GaBi3SeTe5 [Pm] was studied in rVV10 (remark: without LO-TO splitting), where its highest phonon wavenumber at q = 0 (without LO–TO splitting) equals 167 cm⁻¹.
Within GGA-PBEsol, tetragonal KBTiO4 [I-4] (remark: doubtful: two programs disagree under PBEsol) is found to have a conduction-band effective mass of 3.94 m0.
hexagonal GaTiB [P-6m2] was studied in OFR2, where its enthalpy of formation equals -0.3 eV/atom.
monoclinic Mg2Ge2PBi3 [C2] was studied in GGA-PBEsol, where its volume per atom equals 30 Å³/atom.